zinc(II) sulfide (space group #216), undissociated 60° dislocation, Burgers vector 1/2⟨110⟩, line along ⟨110⟩, glide plane (111), core structure: glide set, with a 5/7 ring and a single period, dipole array with cores 19 Å apart | dielectric-dependent r2SCAN hybrid on r2SCAN geometries (remark: not checked against measurements) | average dislocation energy per unit length for the sulfur and zinc cores, core and elastic terms included 1.090 eV/Å
SiC (space group F-43m), perfect screw dislocation, Burgers vector 1/2⟨110⟩, line along ⟨110⟩, core structure: shuffle set, in the middle of a six-membered ring, dipole array with cores 15 Å apart | HSE06 on r2SCAN geometries (remark: not checked against measurements) | E_core + E_el per unit length of dislocation 2.167 eV/Å
GaAs (space group F-43m), 90° Shockley partial, Burgers vector 1/6⟨112⟩, line along ⟨110⟩, glide plane (111), core structure: glide set, with the double-period reconstruction, dipole array with cores 20 Å apart | dielectric-dependent r2SCAN hybrid on r2SCAN geometries (remark: not checked against measurements) | total energy per unit length of dislocation line, E_core + E_el + E_SF, As/Ga core average 0.575 eV/Å
indium monoarsenide (space group #216), 30° partial dislocation of Shockley type, Burgers vector 1/6⟨112⟩, line along ⟨110⟩, glide plane (111), core structure: glide set, with its core atoms paired along the line, dipole array with cores 21 Å apart | LAK on r2SCAN geometries (remark: not checked against measurements; the cell has little or no gap, so it may not be converged) | total energy per unit length of dislocation line, E_core + E_el + E_SF, As/In core average 0.335 eV/Å
indium mononitride (space group #186), threading edge dislocation (TED), Burgers vector 1/3⟨11-20⟩, line along [0001], glide plane (1-100), core structure: 5/7 ring, dipole array with cores 19 Å apart | LAK on r2SCAN geometries (remark: not checked against measurements; the cell has little or no gap, so it may not be converged) | E_core + E_el per unit length of dislocation 1.688 eV/Å
BAs (space group F-43m), 30° Shockley partial, Burgers vector 1/6⟨112⟩, line along ⟨110⟩, glide plane (111), core structure: shuffle set, without the glide set's core column, dipole array with cores 16 Å apart | dielectric-dependent r2SCAN hybrid on r2SCAN geometries (remark: not checked against measurements) | total energy per unit length of dislocation line, E_core + E_el + E_SF, As/B core average 1.368 eV/Å
copper (space group #225), 1/2⟨110⟩ dislocation with its line perpendicular to the Burgers vector, Burgers vector 1/2⟨110⟩, line along ⟨112⟩, glide plane (111), dipole array with cores 22 Å apart | RPBE on PBEsol geometries (remark: not checked against measurements) | E_core + E_el per unit length of dislocation 0.484 eV/Å
indium monophosphide (space group #216), 90° partial dislocation of Shockley type, Burgers vector 1/6⟨112⟩, line along ⟨110⟩, glide plane (111), core structure: glide set, with the single-period reconstruction, dipole array with cores 20 Å apart | dielectric-dependent r2SCAN hybrid on r2SCAN geometries (remark: not checked against measurements) | total energy per unit length of dislocation line, E_core + E_el + E_SF, In/P core average 0.532 eV/Å
zinc monoselenide (space group #216), undissociated 60° dislocation, Burgers vector 1/2⟨110⟩, line along ⟨110⟩, glide plane (111), lowest core structure found, dipole array with cores 19 Å apart | dielectric-dependent r2SCAN hybrid on r2SCAN geometries (remark: not checked against measurements; the cell has little or no gap, so it may not be converged; a split core, whose energy depends on the cell) | average dislocation energy per unit length for the selenium and zinc cores, core and elastic terms included 0.820 eV/Å
aluminium arsenide (space group #216), 30° partial dislocation of Shockley type, Burgers vector 1/6⟨112⟩, line along ⟨110⟩, glide plane (111), core structure: glide set, with its core atoms paired along the line, dipole array with cores 19 Å apart | HSE06 on r2SCAN geometries (remark: not checked against measurements) | total energy per unit length of dislocation line, E_core + E_el + E_SF, Al/As core average 0.405 eV/Å
zinc monoxide (space group #186), 30° Shockley partial dislocation on the basal plane, Burgers vector 1/3⟨1-100⟩, line along ⟨11-20⟩, glide plane (0001), core structure: glide set, unreconstructed, dipole array with cores 15 Å apart | HSE06 on r2SCAN geometries (remark: not checked against measurements) | total energy per unit length of dislocation line, E_core + E_el + E_SF, O/Zn core average 0.426 eV/Å
carbon (space group #227), 30° partial dislocation of Shockley type, Burgers vector 1/6⟨112⟩, line along ⟨110⟩, glide plane (111), core structure: shuffle set, without the glide set's core column, dipole array with cores 12 Å apart | HSE06 on r2SCAN geometries (remark: not checked against measurements) | E_core + E_el + E_SF per unit length of dislocation 2.933 eV/Å
CdTe (space group F-43m), perfect 60° dislocation, Burgers vector 1/2⟨110⟩, line along ⟨110⟩, glide plane (111), core structure: glide set, with a 5/7 ring and a single period, dipole array with cores 22 Å apart | DFT (r2SCAN) (remark: not checked against measurements) | average dislocation energy per unit length for the cadmium and tellurium cores, core and elastic terms included 0.572 eV/Å | Kb²/4π 0.210 eV/Å | dislocation excess volume per unit length (average of Cd and Te cores) -1.5 Å³/Å
germanium (space group #227), 90° partial dislocation of Shockley type, Burgers vector 1/6⟨112⟩, line along ⟨110⟩, glide plane (111), core structure: glide set, with the double-period reconstruction, dipole array with cores 20 Å apart | dielectric-dependent r2SCAN hybrid on r2SCAN geometries (remark: not checked against measurements) | E_core + E_el + E_SF per unit length of dislocation 0.492 eV/Å
W (space group Im-3m), 1/2⟨111⟩ screw dislocation, Burgers vector 1/2⟨111⟩, line along ⟨111⟩, dipole array with cores 24 Å apart | r2SCAN on PBEsol geometries (remark: not checked against measurements) | E_core + E_el per unit length of dislocation 1.592 eV/Å
iridium (space group #225), 1/2⟨110⟩ dislocation with its line perpendicular to the Burgers vector, Burgers vector 1/2⟨110⟩, line along ⟨112⟩, glide plane (111), dipole array with cores 24 Å apart | r2SCAN on PBEsol geometries (remark: not checked against measurements) | E_core + E_el per unit length of dislocation 2.172 eV/Å